{"compound": "Pd", "space_group": "Fm-3m", "system": "C trapped at a vacancy, vacancies in equilibrium, under 1 bar each of CH4 and H2, if no compound forms", "method": "PBEsol on rescaled r2SCAN geometries", "remark": "not checked against measurements; run without spin, though r2SCAN would give the crystal moments; a site further from the vacancy may bind it more", "log10 of the equilibrium concentration of dissolved C in atoms per host atom at 100 °C": -30.2, "log10 of the equilibrium concentration of dissolved C in atoms per host atom at 400 °C": -14.0, "log10 of the equilibrium concentration of dissolved C in atoms per host atom at 800 °C": -6.3}